{"formula": "TaAu3Te4", "sg": "P-43m", "xc": "r2SCAN and r2SCAN+rVV10", "remark": "signs depend on the cell's orientation", "linear electro-optic coefficient r41 [pm/V]": -1.66}
{"formula": "CoLi2GeS4", "sg": "Pc", "xc": "r2SCAN meta-GGA", "phonon free energy F_ph(50 K) [meV atom⁻¹]": 47, "phonon free energy F_ph(100 K) [meV atom⁻¹]": 44, "phonon free energy F_ph(200 K) [meV atom⁻¹]": 31, "phonon free energy F_ph(298 K) [meV atom⁻¹]": 10, "phonon free energy F_ph(600 K) [meV atom⁻¹]": -98, "phonon free energy F_ph(1000 K) [meV atom⁻¹]": -298}
{"formula": "Zn3BO7P", "sg": "Cm", "xc": "r2SCAN meta-GGA", "specific heat capacity at 300 K [J/g·K]": 0.580}
{"formula": "PdMgF6", "sg": "R-3", "case": "calculated at 600 K", "xc": "r2SCAN meta-GGA", "third-order force as a percentage of the second-order force for classical thermal displacements": 23, "4ph percentage of the scattering rate of heat-carrying modes": 16, "tunnelling contribution as a percentage of thermal conductivity": 10}
{"formula": "PtGeSe", "sg": "Pca21", "xc": "r2SCAN meta-GGA", "highest polar LO phonon frequency [cm⁻¹]": 276}
{"formula": "Al3GaP4", "sg": "P-43m", "xc": "r2SCAN meta-GGA", "average linear coefficient of thermal expansion (CTE) at 100 K [ppm/K]": 0.3, "average linear coefficient of thermal expansion (CTE) at 200 K [ppm/K]": 2.7, "average linear coefficient of thermal expansion (CTE) at 300 K [ppm/K]": 4.0, "average linear coefficient of thermal expansion (CTE) at 400 K [ppm/K]": 4.5, "average linear coefficient of thermal expansion (CTE) at 500 K [ppm/K]": 4.8, "average linear coefficient of thermal expansion (CTE) at 700 K [ppm/K]": 5.1}
{"formula": "SrYO4B", "sg": "Pnma", "xc": "r2SCAN meta-GGA", "highest polar LO phonon frequency [cm⁻¹]": 1347}
{"formula": "ZrP2", "sg": "Pnma", "case": "CB electrons", "xc": "HSE06 with spin–orbit coupling", "S (900 K, doping 1e+18 cm⁻³) [μV/K]": -7, "S (900 K, doping 1e+19 cm⁻³) [μV/K]": -7, "S (900 K, doping 1e+20 cm⁻³) [μV/K]": -8, "S (900 K, doping 1e+21 cm⁻³) [μV/K]": -20}
{"formula": "PtGeSe4", "sg": "C2/m", "case": "CB electrons", "xc": "r2SCAN with spin–orbit coupling", "remark": "The undoped crystal's own electrons and holes change the coefficient by 10 μV/K or more up to 10¹⁸ per cm³ at 600 K and up to 10¹⁹ at 900 K, and the second set's often at heavier doping and lower temperature too. Those values, of which some even have their sign reversed, hang on the gap, and on giving electrons and holes the same relaxation time. r2SCAN usually makes a gap too narrow. HSE06 gives these bands a gap of 0.94 eV", "S (900 K, doping 1e+18 cm⁻³) [μV/K]": 27, "S (900 K, doping 1e+19 cm⁻³) [μV/K]": -370, "S (900 K, doping 1e+20 cm⁻³) [μV/K]": -376, "S (900 K, doping 1e+21 cm⁻³) [μV/K]": -188}
{"formula": "SrTa2V2O11", "sg": "Cm", "xc": "r2SCAN meta-GGA", "spontaneous polarisation [μC/cm2]": 5.4, "upper limit of the energy barrier to polarisation reversal [meV atom⁻¹]": 6.1, "potential-well depth of the polar phase (upper limit) [meV atom⁻¹]": 6.1, "upper bound on the ideal switching field [MV/cm]": 18.8, "E_nonpolar − E_polar [meV atom⁻¹]": 6.1}
{"formula": "AlSiS3", "sg": "P-31m", "case": "calculated at 300 K", "xc": "r2SCAN+rVV10", "third-order force as a percentage of the second-order force for classical thermal displacements": 14, "4ph percentage of the scattering rate of heat-carrying modes": 4, "tunnelling contribution as a percentage of thermal conductivity": 3}
{"formula": "Sr2EuCu2GaO7", "sg": "Ima2", "case": "at 600 K", "xc": "r2SCAN meta-GGA", "κ_L along a in a single 100 nm grain [W m⁻¹ K⁻¹]": 1.2, "lattice contribution to the thermal conductivity along b within one grain of size 100 nm [W m⁻¹ K⁻¹]": 1.9, "lattice thermal conductivity κ_L of an individual 100 nm crystallite along the c axis [W m⁻¹ K⁻¹]": 2.1}